Calculated properties

wurtzite GaN (P6_3mc, no. 186), (V_{N} + Sn_{Ga}) complex, +1 charge state, S = 1/2, symmetry close to C1 / PBEsol on HSE06 geometries / net spin on all the Ga atoms: 0.49 electrons / net spin on all the N atoms: 0.39 electrons / net spin on all the Sn atoms: 0.12 electrons
rutile TiO2, (V_{O} + Ga_{Ti}) complex, +2 charge state, S = 1/2, symmetry close to C1 / DD-PBE0 on HSE06 geometries / net spin on all the Ga atoms: -0.01 electrons / net spin on all the O atoms: 1.06 electrons / net spin on all the Ti atoms: -0.05 electrons
β-Ga2O3 (C2/m), vacancy of O next to a vacancy of O, charge +1, spin 1/2, on the O site with 3 Ga at a mean 1.91 Å and the O site with 3 Ga at a mean 1.87 Å, about C1 symmetry / DD-PBE0 on HSE06 geometries (remark: this charge is never the stable one) / net spin on all the Ga atoms: 0.69 electrons / net spin on all the O atoms: 0.31 electrons
monoclinic ZrO2 (P2_1/c, no. 14), (Nb_{Zr} + Ga_{Zr}) complex, +1 charge state, S = 1/2, symmetry close to C1 / HSE06 hybrid DFT (remark: a lower, rearranged state exists) / net spin on all the Ga atoms: -0.01 electrons / net spin on all the Nb atoms: 0.00 electrons / net spin on all the O atoms: 1.03 electrons / net spin on all the Zr atoms: -0.03 electrons
zinc-blende InP (F-43m), Ga on P's site, charge -1, spin 1/2, about C1 symmetry / HSE06 hybrid DFT / net spin on all the Ga atoms: 0.30 electrons / net spin on all the In atoms: 0.34 electrons / net spin on all the P atoms: 0.36 electrons
zinc-blende SiGe, (Ga_{Si} + Ga_{Si}) complex, atomically ordered alloy, nearly C_2v-symmetric defect with q = -1 and S = 1/2 / HSE06 hybrid DFT (remark: the cell is far too small for this state) / net spin on all the Ga atoms: 0.11 electrons / net spin on all the Ge atoms: 0.56 electrons / net spin on all the Si atoms: 0.34 electrons
bixbyite In2O3, (N_{O} + Ga_{In}) complex, +2 charge state, spin-1/2, at the In site with 6 O neighbors at an average distance of 2.19 Å, near-C1 symmetry / r2SCAN on HSE06 geometries / net spin on all the Ga atoms: 0.00 electrons / net spin on all the In atoms: 0.02 electrons / net spin on all the N atoms: 0.70 electrons / net spin on all the O atoms: 0.28 electrons